Simulation summary

Calculations on HfTiSb [I4/mmm] (spin-orbit: if heavy) with the bands' velocities (r2SCAN, with PBEsol's spin-orbit correction) yield a plasma energy in r2SCAN, with any correction for spin-orbit coupling of 3.48 eV.
With the bands' velocities (r2SCAN, with PBEsol's spin-orbit correction), we obtain for Hf$_{2}$MoTl [P4/mmm] a plasma energy in r2SCAN, with any correction for spin-orbit coupling of 3.75 eV.
Calculations on ScTaC$_{2}$ [R$\bar{3}$m] with the bands' velocities (r2SCAN, with PBEsol's spin-orbit correction) yield a plasma energy in r2SCAN, with any correction for spin-orbit coupling of 3.55 eV.
With the bands' velocities (r2SCAN, with PBEsol's spin-orbit correction), we obtain for LaPtCuSn2 [P21/m] a plasma energy in r2SCAN, with any correction for spin-orbit coupling of 4.66 eV.
With the bands' velocities (r2SCAN, with PBEsol's spin-orbit correction), we obtain for TaMoN [P4/nmm] a plasma energy in r2SCAN, with any correction for spin-orbit coupling of 5.39 eV.
With the bands' velocities (r2SCAN, with PBEsol's spin-orbit correction), we obtain for TiTa6Nb2 [P-3m1] a plasma energy in r2SCAN, with any correction for spin-orbit coupling of 4.47 eV.
Calculations on TaGe [Pnma] (spin-orbit: if heavy) with the bands' velocities (r2SCAN, with PBEsol's spin-orbit correction) yield a plasma energy in r2SCAN, with any correction for spin-orbit coupling of 3.59 eV.
Calculations on rock-salt HfN [Fm$\bar{3}$m] with the bands' velocities (r2SCAN, with PBEsol's spin-orbit correction) yield a plasma energy in r2SCAN, with any correction for spin-orbit coupling of 9.18 eV.